Calculated properties

Formula & Symmetry & Theory & Result \\
\hline
NiS2Se4Ta2 & #12 & r²SCAN+rVV10 & reflectance (450 nm) 35 %; reflectance (550 nm) 34 %; reflectance (633 nm) 35 %; reflectance (650 nm) 34 % \\
InLa3Rh8 & #160 & r2SCAN & interband ε2 (0.5 eV) 83; interband ε2 (0.75 eV) 60; interband ε2 (1 eV) 54; interband ε2 (1.25 eV) 43; interband ε2 (1.5 eV) 39; interband ε2 (2 eV) 25 \\